DFT results

step in which adsorbed CH2CHC(O)CHCCHC and adsorbed O react to give adsorbed CHCHC(O)CHCCHC and adsorbed OH on Ru(0001) / rev-vdW-DF2 (remark: not checked against measurements) / reaction energy (each species adsorbed separately) 0.47 eV